Simulation summary

Compound	Space group	Method	max. long-lived d moment (PM state) [μB]	Highest instantaneous on-site magnetic moment of the d electrons [μB]	Quasiparticle mass enhancement
NiGeP3	Cc, monoclinic	PBEsol+DMFT	0.068	1.014	1.107